DFT results

1. ZrScCo4Si4 in Cmmm: DFT-LDA aggregate shear-wave velocity VS 4.166 km/s, elastic-constant Debye temperature TD 587.8 K
2. hexagonal lithium iodide in P63mc, hexagonal: DFT (PBEsol) aggregate shear-wave velocity VS 1.140 km/s, elastic-constant Debye temperature TD 120.8 K [lab value: LiI (NaCl structure, Fm-3m): transverse speed of sound = 1.609 km/s (polycrystal, derived from elastic constants and density, VRH average); LiI (rocksalt, Fm-3m): Debye temperature = 178 K (from elastic constants, low-temperature limit)]
3. ZnHgS2 in P-4m2: DFT (PBEsol) aggregate shear-wave velocity VS 1.942 km/s, elastic-constant Debye temperature TD 231.4 K
4. cubic Mg4AgPd3Sb4 in P-43m, cubic: PET-OMAD-S (machine-learned potential) aggregate shear-wave velocity VS 2.027 km/s, elastic-constant Debye temperature TD 245.7 K
5. cubic Ag3Pd in Pm-3m, cubic: PET-OMAD-S (machine-learned potential) aggregate shear-wave velocity VS 1.923 km/s, elastic-constant Debye temperature TD 255.5 K
6. cubic Zr3TiN4 in Pm-3m, cubic: PET-OMAD-S (machine-learned potential) aggregate shear-wave velocity VS 4.409 km/s, elastic-constant Debye temperature TD 651.4 K
7. trigonal BeZnS2 in P3m1, trigonal, biaxial ε∥ = +1.5%, (0001) plane: DFT (PBEsol) aggregate shear-wave velocity VS 3.576 km/s, elastic-constant Debye temperature TD 460.4 K
8. MgZnO2 in R3m, +1.5% biaxial strain in the (0001) plane: DFT (PBEsol) aggregate shear-wave velocity VS 3.224 km/s, elastic-constant Debye temperature TD 470.2 K
9. tetragonal Hf2CN in P4/mmm, tetragonal: PET-OMAD-S (machine-learned potential) aggregate shear-wave velocity VS 3.561 km/s, elastic-constant Debye temperature TD 515.2 K
10. trigonal ScGaN2 in P3m1, trigonal, biaxial ε∥ = -1.5%, (0001) plane: DFT (PBEsol) aggregate shear-wave velocity VS 3.499 km/s, elastic-constant Debye temperature TD 503.3 K
11. Cr3W in Fm-3m: PET-OMAD-S (machine-learned potential) aggregate shear-wave velocity VS 2.939 km/s, elastic-constant Debye temperature TD 424.4 K
12. tetragonal HfTiC2 in P4/mmm, tetragonal: PET-OMAD-S (machine-learned potential) aggregate shear-wave velocity VS 4.144 km/s, elastic-constant Debye temperature TD 611.6 K
13. Hg4Te3S in P-43m: DFT-LDA aggregate shear-wave velocity VS 1.198 km/s, elastic-constant Debye temperature TD 127.8 K
14. TaTiC2 in P4/mmm: PET-OMAD-S (machine-learned potential) aggregate shear-wave velocity VS 4.125 km/s, elastic-constant Debye temperature TD 623.1 K
15. B2SbP in P-4m2: PET-OMAD-S (machine-learned potential) aggregate shear-wave velocity VS 4.255 km/s, elastic-constant Debye temperature TD 576.2 K
16. cubic Mg8PbGe3 in Pm-3m, cubic: DFT (PBEsol) aggregate shear-wave velocity VS 3.138 km/s, elastic-constant Debye temperature TD 364.4 K
17. Li2MgAg3 in P-3m1: PET-OMAD-S (machine-learned potential) aggregate shear-wave velocity VS 1.623 km/s, elastic-constant Debye temperature TD 215.8 K
18. tetragonal lithium calcium germanate in I-42m, tetragonal, biaxial ε∥ = +1.5%, (001) plane: DFT (PBEsol) aggregate shear-wave velocity VS 3.679 km/s, elastic-constant Debye temperature TD 549.9 K
19. hexagonal YLuCo6B4 in P6/mmm, hexagonal: DFT (PBEsol) aggregate shear-wave velocity VS 3.910 km/s, elastic-constant Debye temperature TD 592.4 K
20. cubic La4SbP3 in Pm-3m, cubic: DFT (PBEsol) aggregate shear-wave velocity VS 2.706 km/s, elastic-constant Debye temperature TD 293.1 K
21. orthorhombic Li5Mg3 in Cmmm, orthorhombic: DFT (PBEsol) aggregate shear-wave velocity VS 3.078 km/s, elastic-constant Debye temperature TD 377.5 K
22. Pb4TeSe3 in Pm-3m: PET-OMAD-S (machine-learned potential) aggregate shear-wave velocity VS 1.597 km/s, elastic-constant Debye temperature TD 171.2 K
23. Sc2NiPd in Fm-3m: PET-OMAD-S (machine-learned potential) aggregate shear-wave velocity VS 2.487 km/s, elastic-constant Debye temperature TD 327.2 K
24. β-cristobalite silicon(IV) oxide in I-42d, tetragonal, biaxial ε∥ = -3%, (001) plane: DFT (PBEsol) aggregate shear-wave velocity VS 3.588 km/s, elastic-constant Debye temperature TD 479.2 K [lab value: unstrained SiO2 (amorphous): transverse speed of sound = 3.75 km/s (approximate); unstrained SiO2 (quartz, P3121): Debye temperature = 570 K (298 K, from elastic constants, from room-temperature elastic constants)]
25. cubic RbKTe in F-43m, cubic: PET-OMAD-S (machine-learned potential) aggregate shear-wave velocity VS 1.445 km/s, elastic-constant Debye temperature TD 132.6 K
26. hexagonal SiGe in P-6m2, hexagonal, biaxial ε∥ = -3.6%, (10-10) plane: DFT (PBEsol) aggregate shear-wave velocity VS 3.458 km/s, elastic-constant Debye temperature TD 422.1 K
27. CaZnC2O6 in R-3: PET-OMAD-S (machine-learned potential) aggregate shear-wave velocity VS 3.288 km/s, elastic-constant Debye temperature TD 498.7 K
28. cubic La3ScAs4 in Pm-3m, cubic: DFT (PBEsol) aggregate shear-wave velocity VS 2.685 km/s, elastic-constant Debye temperature TD 297.2 K
29. L12 PdAu3: DFT (PBEsol) aggregate shear-wave velocity VS 1.272 km/s, elastic-constant Debye temperature TD 169.5 K
30. tetragonal AlBN2 in P-4m2, tetragonal, biaxial ε∥ = +4.5%, (001) plane: DFT (PBEsol) aggregate shear-wave velocity VS 7.064 km/s, elastic-constant Debye temperature TD 1137 K
31. rutile germanium(IV) oxide in P42/mnm, tetragonal, biaxial ε∥ = -0.75%, (001) plane: DFT (PBEsol) aggregate shear-wave velocity VS 4.646 km/s, elastic-constant Debye temperature TD 730.6 K [lab value: unstrained GeO2 (rutile, P42/mnm): transverse speed of sound = 4.9 km/s (298 K), Debye temperature = 773.3 K (293 K, from elastic constants, Hill average of single-crystal elastic constants, ultrasonic pulse)]
32. CdHgTe2 in P-4m2: PET-OMAD-S (machine-learned potential) aggregate shear-wave velocity VS 1.277 km/s, elastic-constant Debye temperature TD 131.7 K